DFT results

Task: estimate the HSE06-D3(BJ)//r²SCAN+rVV10 with a CCSD(T) cluster correction result for the etch step (*N)2(*NH)Si(OH) + HF(g) → (*N)(*NH)SiF(OH) + *NH (HF breaking the Si-N back bond (to *N)) on β-Si$_3$N$_4$(0001) surface with 6.0 OH groups and 6.0 NH groups per nm² (computational cell spanning 1.50 nm² in the surface plane) (remark: not checked against measurements; the surface is metastable, as it has a lower form).
Answer: adsorption energy E$_{ads}$ before reaction (negative = exothermic) -0.42 eV and product energy relative to the separated reactants 0.06 eV

Task: estimate the r²SCAN+rVV10 result for the etch step (*Si)3Si(CH3) + HCl(g) → (*Si)2SiCl(CH3) + *SiH (HCl breaking the Si-Si back bond) on CH$_3$-functionalized silicon (111) with a single Si-CH$_3$ bond at each outermost atom (computational cell spanning 1.15 nm² in the surface plane) (remark: not checked against measurements).
Answer: adsorption energy E$_{ads}$ before reaction (negative = exothermic) -0.15 eV and product energy relative to the separated reactants 0.94 eV

Task: estimate the HSE06-D3(BJ)//r²SCAN+rVV10 result for the reaction O-AlMe(OiPr)* + O3 → O-Al(OiPr)(CH2-OOOH)* (oxidant's insertion; following O-H* + AlMe2(OiPr) → O-AlMe(OiPr)* + CH4; the grafted Al is bonded to one O and one OH of the surface) on SiO$_2$(101) surface (α-cristobalite) bearing 4.9 OH/nm² as single silanols (cell cross-section 1.63 nm² parallel to the surface) (remark: not checked against measurements).
Answer: E$_{ads}$ before reaction (negative = bound) -0.28 eV, reaction energy from separated reactants to product -1.85 eV and energy change from the separated reactants to the product, at the best site located -2.31 eV

Q: What does r²SCAN+rVV10 give for the reaction AsH2C(CH3)3(g) → AsHC(CH3)3* + H* (dissociative adsorption) at neighbouring atoms of two dimers in one row (bare Ge and bare Ge) on clean Ge(001)-2×1 (2.56 nm² cell) (remark: not checked against measurements)?
A: The E$_{ads}$ before reaction (negative = bound) is -1.29 eV and the reaction energy from separated reactants to product is -1.64 eV.

Q: What does rev-vdW-DF2//r²SCAN+rVV10 give for the reaction O-H* + SiH2Cl2 → O-SiH2Cl* + HCl (first ligand exchange) on hydroxylated α-Al$_2$O$_3$(0001) surface (15.3 bridging OH nm⁻²) (cell cross-section 1.37 nm² parallel to the surface) (remark: not checked against measurements)?
A: The E$_{ads}$ before reaction (negative = bound) is -0.52 eV, the energy change on going from the separated reactants to the separated products is 0.10 eV, the E$_{rxn}$ at the most stable site found (separated products vs. separated reactants) is -0.38 eV, the E(adsorbed products) − E(separated reactants), before desorption is -0.23 eV and the desorption energy of the gaseous product is 0.33 eV.

Q: What does rev-vdW-DF2//r²SCAN+rVV10 give for the reaction SiCl2(g) → SiCl2* (addition to dangling bonds; the Si atom bridges the two sites) at an atom of a step's edge and the lower terrace's nearest (bare Si and bare C) on otherwise H-terminated 4H-SiC(000$\bar{1}$) with bilayer steps (cell cross-section 2.62 nm² parallel to the surface) (remark: not checked against measurements; one of the step's bonds has already formed)?
A: The E$_{ads}$ before reaction (negative = bound) is -1.46 eV.

Q: What does RPBE//r²SCAN+rVV10 give for the reaction N2H4 → NH2* + NH2* (dissociative adsorption) on bare Ir(111) surface (cell cross-section 1.02 nm² parallel to the surface) (remark: not checked against measurements)?
A: The E$_{ads}$ before reaction (negative = bound) is -0.62 eV, the reaction energy from separated reactants to product is -0.81 eV and the energy change from the separated reactants to the product, at the best site located is -1.41 eV.

Task: estimate the rev-vdW-DF2//r²SCAN+rVV10 result for the reaction H2O(g) → OH* + H* (dissociative adsorption; OH goes to the In rest atom and H to the In adatom) at an adatom and the nearest rest atom (bare In and bare In) on InN (0001) surface, 2×2, In adatoms, otherwise adsorbate-free (cell cross-section 1.30 nm² parallel to the surface) (remark: not checked against measurements; its electronic state is in doubt).
Answer: E$_{ads}$ before reaction (negative = bound) -0.83 eV and reaction energy from separated reactants to product -1.52 eV

Task: estimate the rev-vdW-DF2//r²SCAN+rVV10 result for the etch step *Hf + *OH + HI(g) → *Hf-I + H2O(g) (HI turning OH into H2O) on hydroxylated monoclinic HfO2(-111), with 2.3 terminal OH and 2.3 bridging OH per nm² (1.31 nm² cell) (remark: not checked against measurements).
Answer: E$_{ads}$ before reaction (negative = bound) -0.46 eV, energy change of reaction, separated reactants to products after desorption -0.34 eV, reaction energy ΔE = E(separated products) − E(separated reactants), best site found -0.40 eV, energy of the adsorbed products relative to the separated reactants, before desorption -1.43 eV and product desorption energy 1.08 eV

Task: estimate the r²SCAN+rVV10 result for the reaction O-H* + SnI4 → O-SnI3* + HI (first ligand exchange) on hydroxylated rutile SnO$_2$(110) at terminal and bridging OH coverages of 4.7 and 4.7 per nm² (cell cross-section 1.29 nm² parallel to the surface) (remark: not checked against measurements; sensitive to the slab's thickness).
Answer: E$_{ads}$ before reaction (negative = bound) -0.63 eV

Task: estimate the HSE06-D3(BJ)//r²SCAN+rVV10 result for the ligand transfer F* + SiHCl(CH3)2 → Cl* + SiHF(CH3)2, which hands Cl to a top Al atom (originally bonded to 6 F) on α-AlF3(01-12) at its sixfold site (1.92 nm² cell) (remark: not checked against measurements).
Answer: E$_{ads}$ before reaction (negative = bound) -1.04 eV, energy change of reaction, separated reactants to products after desorption -0.05 eV, energy of the adsorbed products relative to the separated reactants, before desorption -1.51 eV and product desorption energy 1.46 eV

Task: estimate the r²SCAN+rVV10 result for the ligand transfer F* + SiCl4 → Cl* + SiFCl3, which hands Cl to a top Ga atom (originally bonded to 3 F and 2 O; already with 2 Cl in place of as many F) on fluorinated (010)-oriented beta-phase Ga$_2$O$_3$, fluorine areal density 11.6×10¹⁴ cm⁻² (simulation cell with a 1.37 nm² cross-section parallel to the surface) (remark: not checked against measurements; the surface is metastable, as it has a lower form).
Answer: E$_{ads}$ before reaction (negative = bound) -0.69 eV

Q: What does ωB97M-V//r²SCAN+rVV10 give for the reaction Mg(C5H5)2(g) + H* → MgC5H5* + C5H6(g) (exchange with a surface group; the molecule's C atom bonds to the surface group's H atom, and the rest of the molecule stays on the surface) at a surface N adatom on H-terminated In$_{0.25}$Ga$_{0.75}$N(0001)-(2×2) with N adatoms (cell cross-section 1.11 nm² parallel to the surface) (remark: not checked against measurements; one random arrangement of the alloy)?
A: The E$_{ads}$ before reaction (negative = bound) is -1.75 eV, the energy change on going from the separated reactants to the separated products is 0.66 eV, the E(adsorbed products) − E(separated reactants), before desorption is -0.19 eV and the desorption energy of the gaseous product is 0.85 eV.

Q: What does RPBE//r²SCAN+rVV10 give for the ligand transfer Cl* + CF3COOH → CF3COO* + HCl, which hands CF3COO to a top Ni atom (originally bonded to 5 Cl) on NiCl2(10-14) (1.44 nm² cell) (remark: not checked against measurements)?
A: The E$_{ads}$ before reaction (negative = bound) is -0.21 eV, the energy change of reaction, separated reactants to products after desorption is 0.68 eV, the energy of the adsorbed products relative to the separated reactants, before desorption is 0.91 eV, the product desorption energy is -0.24 eV and the reaction energy from the separated reactants to the separated products, in the surface's lowest form found is 0.78 eV.

Q: What does r²SCAN+rVV10 give for the reaction Si2H6(g) → SiH3* + SiH3* (dissociative adsorption; SiH3 goes to the Ge atom and SiH3 to the Sn atom) at the two atoms of one dimer (bare Ge and bare Sn) on otherwise H-covered Ge(001)-2×1 (2.56 nm² cell) (remark: not checked against measurements)?
A: The E$_{ads}$ before reaction (negative = bound) is -0.46 eV and the reaction energy from separated reactants to product is -1.80 eV.

Task: estimate the RPBE//r²SCAN+rVV10 result for the reaction O-InMe(dmp)* + H2O → O-In(OH)(dmp)* + CH4 (co-reactant's ligand exchange; following O-H* + InMe2(dmp) → O-InMe(dmp)* + CH4; the grafted In is bonded to two O of the surface; dmp = 3-dimethylaminopropyl) on a-InGaZnO$_4$ (6.9 OH/nm²) (calculated in a cell of 1.16 square nanometers) (remark: not checked against measurements; one patch of a glass that a learned potential made).
Answer: adsorption energy E$_{ads}$ of the reactant (negative = exothermic) -0.20 eV, final-state energy with the by-product desorbed, referenced to the isolated reactants -0.75 eV, ΔE from infinitely separated reactants to infinitely separated products for the best of the sites tested -0.96 eV, energy of reaction with all products still adsorbed, relative to the isolated reactants -0.67 eV and desorption energy of the gas-phase product -0.08 eV

Task: estimate the HSE06-D3(BJ)//r²SCAN+rVV10 result for the reaction SiH3Cl(g) → SiH3* + Cl* (dissociative adsorption) at the two atoms of one dimer (bare Ge and bare Ge) on hydrogen-passivated (2×1) reconstruction of the silicon (001) surface, outside the reaction site (cell cross-section 2.36 nm² parallel to the surface) (remark: not checked against measurements).
Answer: E$_{ads}$ before reaction (negative = bound) -0.52 eV and reaction energy from separated reactants to product -1.86 eV

Task: estimate the r²SCAN+rVV10 result for the reaction H(g) + CH3* → CH2* + H2(g) (abstraction by a radical) at a surface C atom on otherwise hydrogen-terminated diamond(111) (co-adsorbed H on an adjacent C, slab supercell with 0.88 nm² surface area per side) (remark: not checked against measurements).
Answer: E$_{ads}$ before reaction (negative = bound) -0.12 eV, energy change on going from the separated reactants to the separated products -0.34 eV, E(adsorbed products) − E(separated reactants), before desorption -0.38 eV and desorption energy of the gaseous product 0.05 eV